{"compound": "hydroxylated monoclinic HfO2(001), with 7.6 bridging OH per nm²", "system": "surface Hf atom (bonded to 6 O, and to O of the adsorbate; 1.1 Å below the adsorbate-free surface's top heavy atom) beside adsorbed atomic O, coverage 0.95 per nm²", "method": "HSE06 ΔSCF on r2SCAN+rVV10 geometries", "remark": "its lab check passed, but had no case like this; its calibration, in a metal, may not carry over; less sure for a transition metal in a compound", "EB(Hf 4f7/2) (adsorbate-free surface E_vac = 0, calibrated to one experimental line) [eV]": 21.53}